First-principles data

With r²SCAN on HSE06 geometries, we obtain for P on Si's site next to a vacancy of N in β-Si3N4 [P63/m] (charge +1, spin 1/2, on the N site with 3 Si at a mean 1.74 Å, about C1 symmetry, nucleus: N with 1 P at 1.68 Å and 2 Si at 1.76 to 1.77 Å, 1.68 Å from the atom with the most spin) (remark: this charge is never the stable one) a quadrupole coupling eQVzz/h of ¹⁴N of -2.82 MHz and a net spin on the atom (in its Voronoi cell) of 0.073 electrons.